According to r2SCAN, GaVTi2 (#216) has a largest atomic magnetic moment of 2.39 μ_B, a magnetic polarization J of 0.34 T, an absolute value of the spin polarization at E_F of 20 % and a lowest energy among non-FM spin configurations, referenced to FM of 138 meV per magnetic atom.